DFT results

non-polar orthorhombic (Pbcn) HfO2 with Te on 6.25% of the cation sites, stress-free, one quasi-random Hf30Te2O64 cell / r²SCAN+rVV10 (remark: not checked against measurements) / computed band gap (counting any defect levels): 3.81 eV
heavily aluminum-doped 4H-SiC (P6_3mc) with 1.56% silicon-site substitution (7.6×10²⁰ cm⁻³), neutral dopant in a periodic supercell, hexagonal site with 4 C neighbors, undoped r2SCAN lattice parameters, 3m site symmetry, without SOC / TASK on r²SCAN geometries (remark: not checked against measurements; another form is close in energy, and other methods may prefer it) / number of free holes per dopant: 1
F on O's site in amorphous In-Ga-Zn oxide (In:Ga:Zn = 2:1:2), at an O site originally bonded to Ga at 1.94 Å, Zn at 1.98 Å, Zn at 1.99 Å, In at 2.22 Å / HSE06 (relaxed in HSE06) (remark: a learned potential made the glass; not checked against measurements; one site in one model) / reaction energy of filling the O vacancy (negative if favourable) (from ½F2, charge 0 when empty and +1 when filled, Fermi level at the conduction band minimum): -4.85 eV
4H-SiC (000-1) surface with the remaining sites H-covered, reaction CH3* → CH2* + H* (decomposition of an adsorbed fragment; the group's H moves to a surface C atom that is two bonds from its site) at two neighbouring top atoms (C-CH3 and bare C), 0.98 nm² surface cell / r²SCAN+rVV10 (remark: this method missed its lab check on barriers) / activation barrier: 1.34 eV / reverse barrier: 1.52 eV
amorphous Ga2O3, O atom (bonded to 3 Ga at 1.86 to 1.97 Å), quenched structure 1, no defects / DFT-r2SCAN (remark: such values missed their lab check; a learned potential made the glass) / quadrupole coupling C_Q of ¹⁷O: 3.75 MHz / field-gradient asymmetry η: 0.73
gas-phase dissociation SiMeF2 → SiMeF + F / CCSD(T)//ωB97X-D3(BJ) (remark: not checked against measurements) / bond dissociation energy at 0 K: 5.17 eV
InGaZnO4 (amorphous, quench rate = 3 K/ps), Zn atom (bonded to 4 O at 1.92 to 2.09 Å), quenched structure 2, no defects / HSE06 on r²SCAN geometries (remark: such values missed their lab check; a learned potential made the glass) / quadrupole coupling C_Q of ⁶⁷Zn: 23.6 MHz
Ta at the Σ5 (001) twist grain boundary in bcc Mo, substituting for Mo, 1.01 solute atoms per nm² / r²SCAN + Landauer transport (remark: this method missed its lab check on pure metals' clean boundaries; may not be converged) / specific resistance added to the clean boundary's: 0.010 fΩ m² / specific resistance: 1.13 fΩ m² / mean electron reflection probability: 58.3 % / Landauer conductance per area: 0.5157 ×10¹⁵ S/m²
hydroxylated monoclinic HfO2(-111), with 2.3 terminal OH and 2.3 bridging OH per nm², Hf atom (in C12H15HfO; bonded to O and 10 C, and to O of the surface) of the adsorbed product of the step O-Hf(MeCp)2(OMe)* + H2O → O-Hf(MeCp)2(OH)* + MeOH (earlier: Hf(MeCp)2Me(OMe) binds at O-H and loses Me as CH4), coverage 0.76 per nm² / r²SCAN ΔSCF on r²SCAN+rVV10 geometries (remark: its lab check passed, but had no case like this; its calibration, in a metal, may not carry over; the product may have lower forms; less sure for a transition metal in a compound) / core-level Hf 4f7/2 binding energy (from the vacuum level of the adsorbate-free surface, calibrated to one measured line): 21.30 eV
the reaction CCO* → CO* + C* on Ir(111) / rev-vdW-DF2 (remark: this method missed its lab check) / activation barrier from the adsorbed reactant: 0.49 eV
wurtzite ZnO (P63mc), Al on Zn's site next to Li on Zn's site, charge 0, atom: Li with 4 O at 1.94 to 2.10 Å, part of the defect / r²SCAN ΔSCF (remark: such values missed their lab check, which had only other elements) / core-level Li 1s binding-energy shift (relative to Li on Zn's site at charge -1): 0.58 eV / initial-state part of the Li 1s shift (relative to Li on Zn's site at charge -1): 0.55 eV / final-state (screening) part of the Li 1s shift (relative to Li on Zn's site at charge -1): 0.03 eV
gas-phase dissociative ionization e⁻ + GeEtCl3 → GeEtCl2 + Cl⁺ + 2 e⁻ / PBE0-D3(BJ)//ωB97X-D3(BJ) (remark: not checked against measurements) / thermochemical threshold energy at 0 K: 16.93 eV
H/Si0.5Ge0.5(100)-(2×1) with two H per dimer, one on each atom, O atom (bonded to 2 Si of the surface) of reacted MoO2Cl2 (split into Cl2HMoO (with H from the slab, on Ge) and O (on Si)), surface coverage 0.82 nm⁻² / HSE06 ΔSCF on r²SCAN+rVV10 geometries (remark: not checked against measurements; one random arrangement of the alloy; other products may be lower) / core-level O 1s binding-energy shift (relative to O bonded to Mo in gaseous MoO2Cl2): -2.79 eV
gas-phase reaction Co(thd)3 → Co(thd)2 + thd, thd: 2,2,6,6-tetramethyl-3,5-heptanedionato / ωB97M(2)//PBE0-D3(BJ) (remark: not checked against measurements; the functionals disagree widely) / bond dissociation enthalpy at 298 K: 298.0 kJ/mol
a-InGaZnO (In:Ga:Zn = 1:3:2), In atom (bonded to 5 O; 3.90 Å from the defect) at interstitial H (charge -1; as H on metal; nearest metals In at 1.7 Å, Zn at 1.9 Å, Ga at 2.3 Å, Ga at 2.9 Å and In at 3.3 Å) / DFT-r2SCAN (remark: such values missed their lab check, which had only other elements; a learned potential made the glass; usually not the lowest form at this charge; the sign means little, as η is near 1) / quadrupole coupling C_Q of ¹¹⁵In: -195 MHz / field-gradient asymmetry η: 0.92
free-standing (011) slab of polar orthorhombic (Pca21) Hf0.5Zr0.5O2 with 8 cation layers, polar axis c, Hf and Zr in alternate planes, at +1.5% biaxial strain, bare, faces named by its polarization as cut / r²SCAN+rVV10 (remark: not checked against measurements; the film left that phase as it relaxed, and what it became depends on the search) / mean cation Bader charge in cation layer 1 (counted from the polarization's positive face): 2.61 e / mean cation Bader charge in cation layer 2 (counted from the polarization's positive face): 2.64 e / mean cation Bader charge in cation layer 3 (counted from the polarization's positive face): 2.65 e / mean cation Bader charge in cation layer 4 (counted from the polarization's positive face): 2.66 e / mean cation Bader charge in cation layer 5 (counted from the polarization's positive face): 2.66 e / mean cation Bader charge in cation layer 6 (counted from the polarization's positive face): 2.65 e
amorphous Al2O3 (7.2 F nm⁻²), reaction Al* + 3 F* + CH4(g) → Al vacancy + AlF2(CH3)(g) + HF(g) at a top Al atom (originally bonded to 2 O and 2 F), 1.11 nm² surface cell / HSE06-D3(BJ)//r²SCAN+rVV10 (remark: r2SCAN+rVV10 missed its lab check on which materials etch; one patch of a glass that a learned potential made; the surface is metastable, as it has a lower form) / overall reaction energy per atom removed: 4.84 eV
substitutional O at the Ta site 0.8 Å below the Si-terminated TaSi2(10-12) surface, O does not stay on-site when relaxed / RPBE on rescaled rev-vdW-DF2 geometries (remark: the same calculation in rev-vdW-DF2 missed its lab check on pure metals; a host atom moved far off its site; metastable, as a structure with a displaced host atom lies lower) / substitution energy (O taken from gaseous H2O minus H2, Ta returned to solid Ta): 1.99 eV / segregation energy (from the like site 4.2 Å deep, negative if this site is favored): -2.33 eV
orthorhombic Ni3Sn (Pmmn, no. 59), cell chosen so that a < b / DFT-PBEsol (remark: not checked against measurements) / ballistic conductance per area (across the (001) plane): 0.757 ×10¹⁵ S/m² / ballistic conductance per area (across the (100) plane): 0.780 ×10¹⁵ S/m² / ballistic conductance per area (across the (010) plane): 0.681 ×10¹⁵ S/m² / ballistic conductance per area (across the (110) plane): 0.767 ×10¹⁵ S/m² / ballistic conductance per area (across the (101) plane): 0.818 ×10¹⁵ S/m² / ballistic conductance per area (across the (011) plane): 0.703 ×10¹⁵ S/m²
amorphous Si2N2O with 1.7 NH2, 3.4 OH and 3.4 NH per nm², surface Si atom (bonded to O and 3 N; 3.4 Å below the surface's top heavy atom; one of 3 alike) / HSE06 ΔSCF on r²SCAN+rVV10 geometries (remark: its lab check passed, but had no case like this; one small patch, and a learned potential made the glass; the surface is metastable, as it has a lower form) / core-level Si 2p3/2 binding energy (from the vacuum level, calibrated to one measured line): 106.59 eV / core-level Si 2p3/2 binding-energy shift (relative to the substrate's own line): -0.12 eV
amorphous SiO2/amorphous InGaZnO4 heterostructure, O atom (bonded to 2 Ga at 1.94 to 2.12 Å, 1 Zn at 2.05 Å and 1 In at 2.18 Å; 6.6 Å into the amorphous InGaZnO4 from the interface) in a stack / PBEsol ΔSCF on HSE06 geometries (remark: atoms' shifts narrowly missed their lab check; one small model of the interface) / core-level O 1s binding-energy shift (relative to the mean line inside the amorphous InGaZnO4): 0.30 eV / initial-state part of the O 1s shift (relative to the mean line inside the amorphous InGaZnO4): 0.32 eV / final-state (screening) part of the O 1s shift (relative to the mean line inside the amorphous InGaZnO4): -0.02 eV
TiF4 adsorbate on a Si/Ti-terminated (131) slab of C54-type TiSi2 (bulk axes a < b < c) / rev-vdW-DF2 (remark: this method missed its lab check on binding energies; some starts fell apart, so it may be short-lived) / harmonic free energy of adsorption at 10 Pa (200 °C): -1.30 eV / harmonic free energy of adsorption at 10 Pa (300 °C): -1.05 eV / harmonic free energy of adsorption at 10 Pa (400 °C): -0.80 eV
rock-salt Al0.75Sc0.25N doped with 12.5 at.% In (cation basis), zero stress, one Al30Sc12In6N48 special quasirandom structure (SQS) / HSE06 on r²SCAN+rVV10 geometries (remark: not checked against measurements) / highest filled level relative to the wurtzite phase's (aligned at the anions): 0.97 eV / lowest empty level relative to the wurtzite phase's (aligned at the anions): -0.16 eV
the reaction SiH3SiH2SiH2* → SiH3SiH2* + SiH2* on Si-terminated MnP-type RhSi(011) (axes b < a < c) / harmonic transition-state theory on r²SCAN+rVV10//rev-vdW-DF2 (remark: the same calculation in rev-vdW-DF2 missed its lab check on barriers; the saddle has no imaginary mode on a rigid slab) / log10 of the forward rate constant in s⁻¹ (200 °C): 5.8 / log10 of the forward rate constant in s⁻¹ (300 °C): 7.1 / log10 of the forward rate constant in s⁻¹ (400 °C): 8.1
bare Au(111), ordered monolayer of the carboxylic acid C19H38O2 (R-COOH → RCOO* + ½ H2, R = octadecyl), 4.58 molecules per nm², 1 per cell / rev-vdW-DF2 (remark: without the herringbone reconstruction) / number of gauche bonds in the tails: 0 per cell / mean number of bonds to the surface: 2 per molecule / mean bond length from the molecule's O to the surface's Au: 2.23 Å
amorphous In-Ga-Zn oxide (In:Ga:Zn = 2:1:3), In atom (neighbours O at 2.08, 2.12, 2.19, 2.29 and 2.40 Å; nearest metal Zn at 3.35 Å; 4.86 Å from the defect) at an O vacancy (charge +1; the missing O was bonded to 1 Ga and 3 Zn; nearest metals Ga at 1.8 Å, Zn at 1.9 Å, Zn at 2.4 Å, Zn at 2.4 Å and Zn at 3.3 Å) / DFT-r2SCAN (remark: a learned potential made the glass; it may ionize in a larger cell; this form is never the stable one in HSE06) / net s spin on the atom (in its PAW sphere): 0.003 electrons / net p spin on the atom (in its PAW sphere): 0.002 electrons / net d spin on the atom (in its PAW sphere): 0.001 electrons
gaseous Ga(OiPr)2⁺, singlet, cation of: diisopropoxogallium / ωB97X-D3(BJ) / zero-point energy: 5.367 eV
vacant O site in amorphous In–Ga oxide (In:Ga = 1:1), 180-atom supercell, sample 2, EF at the CBM, referenced to ½O2 / HISS (remark: a learned potential made the glass; not checked against measurements; corrected for the glass's own relaxation) / formation energy at the most stable site (charge +2): 3.61 eV
AlF3/α-AlF3(01-12) with one AlF3 unit added, reaction Al(NMe2)* + F* + Ga(NMe2)3(g) → Al(NMe2)2* + GaF(NMe2)2(g) at the added Al atom (originally bonded to 5 F), 1.92 nm² surface cell / RPBE//r²SCAN+rVV10 (remark: not checked against measurements) / reaction energy of the ligand's uptake: 0.56 eV
Y-substituted wurtzite AlN (33.3% cation-site substitution), zero stress, one Al32Y16N48 special quasirandom structure (SQS) / r²SCAN+rVV10 / longitudinal sound speed along c at open circuit: 8.03 km/s
6-atom Sb cluster supported on α-cristobalite SiO2(101) with a single-silanol density of 4.9 nm⁻², lowest-energy structure found, unreacted with the surface / HSE06+D3(BJ)//r²SCAN+rVV10 (remark: the same calculation in r2SCAN+rVV10 missed its lab check) / binding energy per atom against isolated adatoms (positive if bound): 2.13 eV / binding energy per atom against free atoms (positive if bound): 2.43 eV / energy to split into adsorbed clusters of 4 and 2 atoms: 1.36 eV
silicon dangling bond with back bonds to two silicon atoms and one oxygen atom near the interface of HfO2/nitrided SiO2 on (001) silicon, interface 1 (SiO2 on the upper Si(001) face), 0.4 Å into the Si / DFT-HSE06 (remark: one site in one model; this method missed its lab check) / isotropic Si-29 hyperfine coupling of the atom with the most spin (charge state 0): -513.4 MHz